Simulation summary

[PBEsol+D3(BJ)] C2GeSi2Sn3 (space group P1, #1) (remark: doubtful: it includes the strain energy of another functional's geometry): energy of mixing from Ge3Sn3Si2 and C3Sn3Si2 in the Cm structure = 16.17 meV/atom